{"compound": "3C-carborundum", "space_group": "F-43m", "system": "point defect Ag(Si), 3C polytype, charge -2, spin 1/2, about C3v symmetry, nucleus: Si with 4 C at 1.84 to 1.91 Å, 1.84 Å from the atom with the most spin, mean of 3 alike", "method": "DD-PBE0 on HSE06 geometries", "site spin magnetisation (Voronoi-cell integration) [electrons]": 0.008}
{"compound": "baddeleyite-type hafnium(IV) oxide", "system": "Liᵢ-Y(Hf), charge -1, spin 1/2, about C1 symmetry, nucleus: Hf with 7 O at 2.04 to 2.26 Å, 3.64 Å from the atom with the most spin", "method": "r²SCAN on HSE06 geometries", "remark": "this charge is never the stable one", "site spin magnetisation (Voronoi-cell integration) [electrons]": 0.009}
{"compound": "zinc-blende gallium monoarsenide", "system": "Hᵢ-S(As), charge +1, spin 1/2, about C3v symmetry, nucleus: Ga with 1 H at 1.76 Å and 3 As at 2.42 Å, 3.36 Å from the atom with the most spin", "method": "r²SCAN on HSE06 geometries", "remark": "this charge is never the stable one", "site spin magnetisation (Voronoi-cell integration) [electrons]": 0.148}
{"compound": "wurtzite aluminium nitride", "system": "Nᵢ-Si(Al), charge +1, spin 1/2, about Cs symmetry, nucleus: Si with 4 N at 1.70 to 1.76 Å, part of the defect, 1.7 Å from the atom with the most spin", "method": "DD-PBE0 on HSE06 geometries", "site spin magnetisation (Voronoi-cell integration) [electrons]": 0.014}
{"compound": "zinc-blende SiGe", "space_group": "F-43m", "system": "Re on Si's site, an ordered alloy, charge 0, spin 1/2, about D2d symmetry, nucleus: Si with 4 Ge at 2.40 Å, 7.86 Å from the atom with the most spin, mean of 8 alike", "method": "r²SCAN on HSE06 geometries", "site spin magnetisation (Voronoi-cell integration) [electrons]": 0.002}
{"compound": "cubic carbon (C)", "space_group": "Fd-3m", "system": "point defect Y(C), charge +2, spin 3/2, about C3v symmetry, nucleus: Y with 12 C at 2.00 to 2.61 Å, part of the defect, 2.0 Å from the atom with the most spin", "method": "DD-PBE0 on HSE06 geometries", "remark": "the ground state is unsure", "site spin magnetisation (Voronoi-cell integration) [electrons]": 0.294}
{"compound": "zinc-blende GaP", "space_group": "F-43m", "system": "Te on P's site next to a vacancy of Ga, charge -1, spin 1/2, about Cs symmetry, nucleus: Te with 3 Ga at 2.60 to 2.63 Å, part of the defect, 3.59 Å from the atom with the most spin", "method": "DD-PBE0 on HSE06 geometries", "site spin magnetisation (Voronoi-cell integration) [electrons]": 0.015}
{"compound": "rutile tin(IV) oxide", "space_group": "P4₂/mnm", "system": "point defect Ca(Sn), charge 0, spin 1, about C2v symmetry, nucleus: Sn with 6 O at 2.00 to 2.09 Å, 3.67 Å from the atom with the most spin, mean of 4 alike", "method": "PBEsol on HSE06 geometries", "site spin magnetisation (Voronoi-cell integration) [electrons]": -0.001}